Computed values

Task: estimate the r²SCAN result for rhombohedral BTO (under biaxial strain of +2.4% in the (0001) plane, other dimensions fixed).
Answer: ΔE vs. the undeformed cell 14.20 meV per atom and ⟨σ$_∥$⟩ (tension positive) 6.797 GPa

Q: What does DFT-LDA give for Na2PtSe2 (Cmc21) (-1.2% uniaxial strain along [010])?
A: The ΔE vs. the undeformed cell is 0.440 meV per atom and the uniaxial stress (tension positive) is -0.564 GPa.

Q: What does r²SCAN give for Fe$_2$InNb (Fm$\bar{3}$m, no. 225) (under biaxial strain of -1% in the (110) plane)?
A: The ΔE vs. the undeformed cell is 3.701 meV per atom and the ⟨σ$_∥$⟩ (tension positive) is -4.285 GPa.

Task: estimate the r²SCAN result for fluorite-type strontium chloride (Fm$\bar{3}$m, no. 225) (under biaxial strain of -1.2% in the (111) plane).
Answer: ΔE vs. the undeformed cell 1.343 meV per atom and ⟨σ$_∥$⟩ (tension positive) -0.537 GPa